Simulation summary

monoclinic SnGe2CSi8 in C2 was studied in r2SCAN meta-GGA, where its ΔE_mix vs. C2221 SnGeSi4 and C2221 GeCSi4 equals 94.75 meV/atom.